Calculated properties

Task: estimate the HSE06 hybrid DFT result for I on the Te site in orthorhombic Cu2ZnSiS2Te2 (Fmm2, orthorhombic) (1-in-8 replacement).
Answer: substitution energy 1.33 eV